Crystal  Space group  Method  ΔHf [eV atom⁻¹]
Pt3S2Se2Te2  P3m1  r2SCAN+D3(BJ)  -0.41
CdPbP2  I-42d  LDA  0.12
tetragonal double perovskite GaSr2SbO6  -  r2SCAN+D3(BJ)  -2.54
PbCuPtMg  F-43m  r2SCAN  -0.19